First-principles data

Q: What does TASK give for V_O defect in the interface region of a-HfO2 on a-In3GaZn2O8 (at a depth of 2.1 Å in amorphous HfO2 from interface 2, 4-fold coordinated by Hf) (remark: one site in one model; shallow levels aren't counted; a lower structure may be missing)?
A: The only stable charge state within the gap of amorphous In3GaZn2O8 is 2 e.